r2SCAN meta-GGA gives Rb2Li2TeSe (space group Imma) (+2% uniaxial strain along [001], other dimensions held) a mean distance to the nearest neighbour of 3.006 Å, a shortest distance from Te to its first shell of neighbours of 2.911 Å and a longest distance from Te to its first shell of neighbours of 2.911 Å.